Computed values

Cu3ZnFe4O12 [Im-3]
functional: r2SCAN+U
permittivity at 633 nm (ε1): 4.7
permittivity at 633 nm (ε2): 6.5

ScCoAl4 [Cmcm]
functional: DFT (r2SCAN)
permittivity at 633 nm (ε1): 1.5
permittivity at 633 nm (ε2): 25

BaFe2C2 [I4/mmm]
functional: DFT (r2SCAN)
permittivity at 633 nm (ε1): -3.1
permittivity at 633 nm (ε2): 14

HfRh5In4 [P4/mmm]
functional: DFT (r2SCAN)
permittivity at 633 nm (ε1): 2.3
permittivity at 633 nm (ε2): 16

LaPtTe [C2/m]
functional: r2SCAN+rVV10
permittivity at 633 nm (ε1): 15
permittivity at 633 nm (ε2): 13

Ba2Pd3P [Pmm2]
functional: DFT (r2SCAN)
permittivity at 633 nm (ε1): 4.9
permittivity at 633 nm (ε2): 11

Sr4Au3Zn [Pmm2]
functional: DFT (r2SCAN)
permittivity at 633 nm (ε1): -7.1
permittivity at 633 nm (ε2): 6.3

TaMn2B4 [Immm]
functional: DFT (r2SCAN)
permittivity at 633 nm (ε1): 1.7
permittivity at 633 nm (ε2): 25

La2In3Bi3 [Pmmm]
functional: r2SCAN+rVV10
permittivity at 633 nm (ε1): -13
permittivity at 633 nm (ε2): 18

La4Ir2Sn [Cmcm]
functional: DFT (r2SCAN)
permittivity at 633 nm (ε1): 4.1
permittivity at 633 nm (ε2): 16

Pt4Zn [I4/m]
functional: DFT (r2SCAN)
permittivity at 633 nm (ε1): -11
permittivity at 633 nm (ε2): 39

LaSc2Zn6 [P6/mmm]
functional: DFT (r2SCAN)
permittivity at 633 nm (ε1): -7.1
permittivity at 633 nm (ε2): 15

SrMg2Ga6 [Immm]
functional: DFT (r2SCAN)
permittivity at 633 nm (ε1): 6.4
permittivity at 633 nm (ε2): 40

IrGe2 [Pnnm]
functional: DFT (r2SCAN)
permittivity at 633 nm (ε1): 7.0
permittivity at 633 nm (ε2): 9.5

Sc2MnSi [Amm2]
functional: DFT (r2SCAN)
permittivity at 633 nm (ε1): 0.37
permittivity at 633 nm (ε2): 21

Ni4ZnN [C2/c]
functional: DFT (r2SCAN)
permittivity at 633 nm (ε1): -1.8
permittivity at 633 nm (ε2): 20

Sc3Ga2Al4 [C2/m]
functional: DFT (r2SCAN)
permittivity at 633 nm (ε1): -0.63
permittivity at 633 nm (ε2): 21

In4Sn5Bi [P4/mmm]
functional: DFT (r2SCAN)
permittivity at 633 nm (ε1): -35
permittivity at 633 nm (ε2): 25

Y6Cu2Au [Immm]
functional: DFT (r2SCAN)
permittivity at 633 nm (ε1): -6.8
permittivity at 633 nm (ε2): 17

Sr2PtAg2 [Cmcm]
functional: DFT (r2SCAN)
permittivity at 633 nm (ε1): -3.7
permittivity at 633 nm (ε2): 9.3

Ta2Nb5Pd2 [P-1]
functional: DFT (r2SCAN)
permittivity at 633 nm (ε1): -9.2
permittivity at 633 nm (ε2): 25

Pd2SnP [Pnma]
functional: DFT (r2SCAN)
permittivity at 633 nm (ε1): -6.4
permittivity at 633 nm (ε2): 24

Y4PdAg3 [P4/mmm]
functional: DFT (r2SCAN)
permittivity at 633 nm (ε1): -3.9
permittivity at 633 nm (ε2): 5.8

Nb6CS2 [P21/c]
functional: DFT (r2SCAN)
permittivity at 633 nm (ε1): -0.36
permittivity at 633 nm (ε2): 25

Sr2MgAg4Ge3 [P-4m2]
functional: DFT (r2SCAN)
permittivity at 633 nm (ε1): -6.4
permittivity at 633 nm (ε2): 12

TaFe2Ru [P4mm]
functional: DFT (r2SCAN)
permittivity at 633 nm (ε1): 5.1
permittivity at 633 nm (ε2): 33

AgAuZn [P63/mmc]
functional: DFT (r2SCAN)
permittivity at 633 nm (ε1): -22
permittivity at 633 nm (ε2): 9.1

Ru3Pt [P-6m2]
functional: DFT (r2SCAN)
permittivity at 633 nm (ε1): -12
permittivity at 633 nm (ε2): 46

La2ZnO2 [I4/mmm]
functional: DFT (r2SCAN)
permittivity at 633 nm (ε1): 2.2
permittivity at 633 nm (ε2): 2.0

CaAg11Zn [C2/m]
functional: DFT (r2SCAN)
permittivity at 633 nm (ε1): -18
permittivity at 633 nm (ε2): 5.8

LaZn2Ge2 [I4/mmm]
functional: DFT (r2SCAN)
permittivity at 633 nm (ε1): -7.4
permittivity at 633 nm (ε2): 22

ScGa [I41/amd]
functional: DFT (r2SCAN)
permittivity at 633 nm (ε1): -5.4
permittivity at 633 nm (ε2): 15